First-principles data

With r2SCAN, we obtain for tetragonal BaTi3N4(001) surface (#129) an E_surf of 0.4 J/m^2.